According to RPBE, Si at the Rh Σ3 (112)[1-10] symmetric tilt GB (fcc) (solute concentration at the boundary of 1 atom/0.71 nm²) (remark: the same calculation in r2SCAN missed its lab check) has a segregation energy from a substitutional site in bulk Rh (negative if bound) (most stable site) of -0.40 eV.